HSE06 run on α-quartz SiO2 (space group P3221), N on O's site, charge 0, spin 1/2, about C1 symmetry, nucleus: Si with 3 O at 1.61 to 1.62 Å and 1 N at 1.70 Å, 1.7 Å from the atom with the most spin, mean of 2 alike finished: Voronoi spin population of the atom = 0.009 electrons, atomic s spin population ρs (PAW sphere) = -0.004 electrons, site-projected net spin of p character (PAW sphere) = -0.006 electrons, d-orbital spin population in the atom's PAW sphere = 0.007 electrons
HSE06 run on silicon, Ta interstitial defect (Ta_i), charge +1, spin 1, about C3v symmetry, nucleus: Si with 4 Si at 2.33 to 2.44 Å and 1 Ta at 2.49 Å, 2.49 Å from the atom with the most spin, mean of 3 alike (remark: the ground state is unsure; sensitive to the k-mesh) finished: Voronoi spin population of the atom = 0.052 electrons, atomic s spin population ρs (PAW sphere) = -0.003 electrons, site-projected net spin of p character (PAW sphere) = -0.007 electrons, d-orbital spin population in the atom's PAW sphere = 0.015 electrons
DD-PBE0 on HSE06 geometries run on o-hafnium oxide (space group Pca21), Hf vacancy (V_Hf), charge -1, spin 1/2, about C1 symmetry, nucleus: Hf with 7 O at 2.06 to 2.39 Å, 3.23 Å from the atom with the most spin (remark: the state is in doubt; the electron may be partly the host's own) finished: Voronoi spin population of the atom = -0.003 electrons
r2SCAN on HSE06 geometries run on β-Si3N4 (space group P63/m), Zn on Si's site, charge 0, spin 1, about Cs symmetry, nucleus: Si with 4 N at 1.72 to 1.73 Å, 4.1 Å from the atom with the most spin, mean of 2 alike finished: Voronoi spin population of the atom = -0.004 electrons
r2SCAN on HSE06 geometries run on 3C-silicon carbide, B atom occupying a Si lattice site (B_Si), 3C polytype, charge 0, spin 1/2, about C3v symmetry, nucleus: Si with 4 C at 1.86 to 1.90 Å, 1.86 Å from the atom with the most spin, mean of 3 alike finished: Voronoi spin population of the atom = 0.004 electrons